We ran DFT-HSE06 on SrGeF6 [R-3m] and found that its c<sub>33</sub> is 128.1 GPa, its c<sub>44</sub> is 24.32 GPa, its Poisson's ratio (Voigt–Reuss–Hill average) is 0.359, its v<sub>L</sub> (polycrystal) is 4.385 km s⁻¹, its polycrystalline shear wave velocity is 2.054 km s⁻¹ and its Θ<sub>D</sub> (elastic) is 295.0 K.
We ran rev-vdW-DF2 on trigonal TiHf<sub>2</sub>S<sub>6</sub> [P-31m, trigonal] and found that its c<sub>33</sub> is 42.59 GPa, its c<sub>44</sub> is 12.49 GPa and its Poisson's ratio (Voigt–Reuss–Hill average) is 0.213.
We ran rVV10 on trigonal Sc<sub>2</sub>CF<sub>2</sub> [P-3m1, trigonal] and found that its c<sub>33</sub> is 57.70 GPa, its c<sub>44</sub> is 65.03 GPa, its Poisson's ratio (Voigt–Reuss–Hill average) is 0.207, its v<sub>L</sub> (polycrystal) is 6.590 km s⁻¹, its polycrystalline shear wave velocity is 4.003 km s⁻¹ and its Θ<sub>D</sub> (elastic) is 565.6 K.
We ran DFT-r2SCAN on tetragonal NiLuSi [I4<sub>1</sub>md, tetragonal] and found that its c<sub>33</sub> is 221.6 GPa, its c<sub>44</sub> is 55.52 GPa, its Poisson's ratio (Voigt–Reuss–Hill average) is 0.302, its v<sub>L</sub> (polycrystal) is 4.848 km s⁻¹, its polycrystalline shear wave velocity is 2.583 km s⁻¹ and its Θ<sub>D</sub> (elastic) is 333.9 K.
When CsGeBiI6 [P312] is calculated with HISS, the c<sub>33</sub> is 9.42 GPa, the c<sub>44</sub> is 3.74 GPa, the Poisson's ratio (Voigt–Reuss–Hill average) is 0.331, the v<sub>L</sub> (polycrystal) is 1.826 km s⁻¹, the polycrystalline shear wave velocity is 0.917 km s⁻¹ and the Θ<sub>D</sub> (elastic) is 82.48 K.
When tetragonal Pb<sub>4</sub>CoRu<sub>3</sub>La<sub>2</sub> [P-4m2, tetragonal] is calculated with DFT-PBEsol, the c<sub>33</sub> is 145.3 GPa, the c<sub>44</sub> is 17.59 GPa, the Poisson's ratio (Voigt–Reuss–Hill average) is 0.394, the v<sub>L</sub> (polycrystal) is 3.392 km s⁻¹, the polycrystalline shear wave velocity is 1.418 km s⁻¹ and the Θ<sub>D</sub> (elastic) is 168.7 K.
When Ti8Ni3Ag [P4/mmm] is calculated with DFT-r2SCAN, the c<sub>33</sub> is 169.7 GPa, the c<sub>44</sub> is 78.63 GPa, the Poisson's ratio (Voigt–Reuss–Hill average) is 0.317, the v<sub>L</sub> (polycrystal) is 6.013 km s⁻¹, the polycrystalline shear wave velocity is 3.114 km s⁻¹ and the Θ<sub>D</sub> (elastic) is 419.7 K.
We ran DFT-PBEsol on tetragonal Mg<sub>4</sub>SrGe<sub>3</sub> [P4/mmm, tetragonal] and found that its c<sub>33</sub> is 99.18 GPa, its c<sub>44</sub> is 39.64 GPa, its Poisson's ratio (Voigt–Reuss–Hill average) is 0.207, its v<sub>L</sub> (polycrystal) is 5.184 km s⁻¹, its polycrystalline shear wave velocity is 3.151 km s⁻¹ and its Θ<sub>D</sub> (elastic) is 367.8 K.